According to transition-state theory on RPBE//r²SCAN+rVV10, the etch step (*CH2)2(*O)SiF + H(g) → (*CH2)(*O)SiF• + *CH3 (H• breaking the Si-C back bond, from the C side; CH2 in place of two of the site's O neighbours) on hydroxylated α-cristobalite SiO<sub>2</sub>(101) with 4.9 single silanols per nm² (surface unit cell of 1.63 nm²) (remark: r2SCAN+rVV10 missed its lab check on barriers; semilocal DFT tends to lower or remove radicals' barriers) has a log10 of the rate per vacant site in s⁻¹ for barrier crossing from the gas phase, 1 Torr and 25 °C of -16.7, a log10 of the rate per vacant site in s⁻¹ for barrier crossing from the gas phase, 1 Torr and 250 °C of -7.3 and a log10 of the rate per vacant site in s⁻¹ for barrier crossing from the gas phase, 1 Torr and 600 °C of -2.4.